Computed values

We ran DFT-PBEsol on a neutral native P interstitial (P_i) in In4N3P [Pm] (calculated in a cell of 32 atoms) and found that its cell spin magnetic moment is 0.909 μ_B and its maximum local spin moment is 0.103 μ_B.
We ran rMS-RPBEl on P replacing O (P_O) (site 6 of 8) in GaO8V3 [P1] (1/24 substitution) and found that its cell spin magnetic moment is 5 μ_B.
We ran DFT-PBEsol on vanadium replacing Zn in stannite Cu2GeS4Zn [I-42m] (1/4 substitution) (remark: doubtful: the moment doesn't fit the electron count, so bands are partly filled on this k-mesh) and found that its cell spin magnetic moment is 0.852 μ_B and its maximum local spin moment is 0.834 μ_B.
We ran DFT-r2SCAN on a neutral In-on-Ba antisite in BaInCrF6 [P3m1] (54-atom cell) and found that its cell spin magnetic moment is 17 μ_B and its maximum local spin moment is 2.531 μ_B.
When Hf replacing Y (Hf_Y) in scheelite F4LiY (1/4 substitution) is calculated with DFT-r2SCAN, the cell spin magnetic moment is 1 μ_B and the maximum local spin moment is 0.487 μ_B.
We ran DFT-PBEsol on Ta substituting for Ga in zinc-blende GaAs [F-43m] (1 in 16) and found that its cell spin magnetic moment is 1.926 μ_B and its maximum local spin moment is 0.756 μ_B.
We ran mTASK on a neutral Li interstitial in FrKCl2 [R-3m] (28-atom cell) (remark: doubtful) and found that its cell spin magnetic moment is 1 μ_B.
We ran DFT (LDA) on Cu replacing Cd (Cu_Cd) (site 2 of 3) in CdO [R3m] (1/21 substitution) (remark: doubtful) and found that its cell spin magnetic moment is 0.000 μ_B and its maximum local spin moment is 0.000 μ_B.
When a neutral O monovacancy (V_O) (next to 1 Ni and 2 Ti) in NiO5Ti2 [Cmcm] (calculated in a cell of 48 atoms) is calculated with DFT (LDA), the cell spin magnetic moment is 10 μ_B and the maximum local spin moment is 1.415 μ_B.
We ran DFT-r2SCAN on Hf substituting for Sb in BaSb2B2O7 [R32] (1 in 8) (remark: doubtful: the moment doesn't fit the electron count, so bands are partly filled on this k-mesh) and found that its cell spin magnetic moment is 0.778 μ_B and its maximum local spin moment is 0.013 μ_B.
When Br replacing vanadium (Br_V) (site 2 of 3) in Ba2O9V3 [P2_1] (1/6 substitution) is calculated with r2SCAN-L, the cell spin magnetic moment is 2 μ_B and the maximum local spin moment is 0.965 μ_B.
We ran DFT-PBEsol on Sn replacing Ga (Sn_Ga) (site 2 of 2) in BGa3P4 [P-4m2] (1/12 substitution) (remark: doubtful) and found that its cell spin magnetic moment is 0.138 μ_B and its maximum local spin moment is 0.011 μ_B.